Compound  Symmetry  Functional  Result
CaFe4Ga8  I4/mmm, no. 139  DFT-r2SCAN  formation energy per atom -0.19 eV/atom
Ag(HF2)F3  P-1  r2SCAN+rVV10  magnetization M 0.00 Bohr magnetons per atom